Within DFT (PBEsol), Ta3Ru4Al (P4/mmm) is found to have a compression modulus of 256 GPa.
MgNiO3 (Pnma) was studied in SevenNet-0 (machine-learned potential), where its compression modulus equals 108 GPa.
Sr3Ca3HfO8 (C2/m) was studied in MACE-MPA-0 (machine-learned potential), where its compression modulus equals 92 GPa.
Within PET-OMAD-S (machine-learned potential), Mg3RhCu2 (P-3m1) is found to have a compression modulus of 86 GPa.
NbPt3Al2 (P4/mmm) was studied in DFT (PBEsol), where its compression modulus equals 222 GPa.
Within MACE-MPA-0 (machine-learned potential), CuPd5In2SnSb (Pm) is found to have a compression modulus of 93 GPa.
Within PET-OMat-S (machine-learned potential), YSc2Al6 (P6/mmm) is found to have a compression modulus of 78 GPa.
Cs4BaSrCd2As4 (I-42m) was studied in r2SCAN meta-GGA, where its compression modulus equals 22 GPa.